Simulation summary

formula & system & theory & remark & bond distance of the new As-As bond in the product state [Å] & bond distance of the new H-As bond in the product state [Å] \\
\hline
clean (001) surface of AlAs in the c(4×4)β structure & reaction AsH2C(CH3)3(g) → AsHC(CH3)3* + H* (dissociative adsorption) at the two atoms of one dimer (bare As and bare As), central member of a block of dimers, supercell area 1.28 nm² & r2SCAN+rVV10 & other bonds change too & 2.53 & 1.51 \\